{"formula": "Al2TaSc", "sg": "P4/mmm", "xc": "r2SCAN meta-GGA", "magnitude of e²qQ/h at the Ta site [MHz]": 1132, "highest pure quadrupole resonance frequency of tantalum [MHz]": 243, "principal component of the electric field gradient at the aluminum site [×10²¹ V/m²]": -2.70, "η of the EFG at Al": 0.00, "magnitude of e²qQ/h at the Al site [MHz]": 9.57, "highest pure quadrupole resonance frequency of aluminum [MHz]": 2.87}
{"formula": "TaNbV2O6", "sg": "R3", "xc": "r2SCAN+U", "magnitude of e²qQ/h at the Nb site [MHz]": 65.8, "highest pure quadrupole resonance frequency of niobium [MHz]": 10.9}